DFT results

Compound & Space group & Case & Theory & Remark & Fermi contact term for ⁶⁹Ga [MHz] & Axial hyperfine coupling constant b of ⁶⁹Ga (with A∥ = a + 2b) [MHz] \\
\hline
wurtzite GaN & P63mc & Tc on Ga's site, charge +2, spin 1, about C3v symmetry, nucleus: Ga with 4 N at 1.94 to 1.96 Å, 5.53 Å from the atom with the most spin, mean of 3 alike & r²SCAN on HSE06 geometries & the isotropic part lacks core polarization; in a test radical the isotropic part was over 25% off the all-electron value & 1.11 & 0.14 \\